Relaxed structures from a DFT study of the aqueous cleavage of the Hf-N bond of HfF3-NHHf(OH)3 (a cluster model of the oxidised surface of a nitride of Hf) by water; 3 further explicit waters, hydrolysis

They can include metastable forms and fragments. Learned potentials proposed many of the starting structures.

The reactants' complex (3 F, 12 H, 2 Hf, 1 N and 7 O atoms, singlet), relaxed in B3LYP-D4 in a continuum of water:
25
pbc="F F F"
O -0.702 -2.397 1.772
Hf -0.494 -1.315 0.096
O -1.122 -0.162 -1.505
O 0.566 -2.586 -1.027
N 1.332 -0.167 0.676
Hf 1.841 1.948 -0.067
F 2.956 2.236 1.556
F 3.363 1.151 -1.119
F 2.161 3.809 -0.747
O -1.469 0.386 1.285
O -2.614 -2.165 -0.259
O 0.708 1.549 -1.962
O 0.001 2.43 0.754
H -1.437 -2.56 2.376
H -2.005 0.225 -1.584
H 1.112 -3.328 -0.733
H 1.298 -0.075 1.698
H -3.004 -2.149 -1.148
H -0.063 0.878 -1.855
H 2.154 -0.752 0.494
H -2.855 -3.017 0.139
H 1.213 1.287 -2.747
H -1.502 0.264 2.246
H -0.466 3.25 0.541
H -0.971 1.262 1.12

The products' complex (3 F, 12 H, 2 Hf, 1 N and 7 O atoms, singlet), relaxed in B3LYP-D4 in a continuum of water:
25
pbc="F F F"
O 0.327 0.379 1.502
Hf -1.001 1.316 -0.048
O -1.728 -0.496 -0.395
O -2.386 2.003 1.22
N 0.387 3.153 0.588
Hf 0.929 -3.208 -0.169
F 0.177 -4.831 0.722
F 1.822 -1.555 -0.978
F 2.485 -4.279 -0.791
O -1.56 2.379 -1.662
O 0.881 0.861 -1.295
O 0.864 -2.141 1.57
O -0.659 -2.912 -1.364
H 1.085 0.825 1.908
H -1.399 -1.344 -0.759
H -2.629 2.905 1.467
H -0.081 4.037 0.367
H 1.264 -0.05 -1.198
H 0.531 -2.552 2.381
H 0.61 3.191 1.588
H 0.827 1.044 -2.246
H 1.281 3.167 0.09
H 0.524 -0.621 1.532
H -1.349 -3.583 -1.472
H -1.202 2.311 -2.557

The products' complex (3 F, 12 H, 2 Hf, 1 N and 7 O atoms, singlet), relaxed in B3LYP-D4 in a continuum of water:
25
pbc="F F F"
O 1.151 -1.191 -1.085
Hf -0.806 -1.81 -1.058
O -0.456 -3.652 -0.47
O -1.874 -1.186 0.565
N -1.102 0.435 -1.774
Hf 0.772 2.037 1.793
F -0.811 2.199 0.547
F 2.077 1.256 3.105
F -0.24 2.972 3.229
O -1.731 -2.183 -2.803
O 1.82 3.632 1.224
O 1.835 0.964 0.138
O -0.168 0.02 2.13
H 1.84 -1.859 -0.957
H 0.309 -0.674 2.607
H -2.683 -0.659 0.482
H -2.057 0.603 -2.101
H 2.54 3.787 0.6
H 2.364 1.481 -0.489
H -0.931 1.11 -1.016
H -0.226 -4.548 -0.211
H -0.484 0.688 -2.549
H 1.558 0.102 -0.335
H -0.861 -0.431 1.545
H -1.835 -3.092 -3.118
